r2SCAN run on B at the Mo/TaN coincidence phase boundary, (110) plane of Mo against the N-terminated (0001) plane of WC-type TaN, preferred site, area per solute 1.05 nm², surface cell ratio 15:14, relative rotation 0.4°, residual TaN strain 1.4% / -0.7% (remark: an idealized interface, with no sites tried inside the TaN) finished: shortest B-Mo distance from the solute = 2.09 Å, Bader charge of the B solute = -1.17 e, Voronoi volume of the B solute = 9.6 Å³
PBEsol run on polar o-ZrO₂ with 12.5% of the cations replaced by Ce, one Zr₂₈Ce₄O₆₄ quasi-random supercell as a single-domain (001) film, equibiaxial strain of -2%, Voigt axes set with 1 on the long axis and 3 on the polarization vector counted from the fluorite structure (remark: not checked against measurements) finished: piezoelectric constant e33 = -0.92 C/m², piezoelectric constant e31 = -0.37 C/m², piezoelectric constant e32 = -1.71 C/m², piezoelectric constant e15 = 0.07 C/m², piezoelectric constant e24 = 0.90 C/m²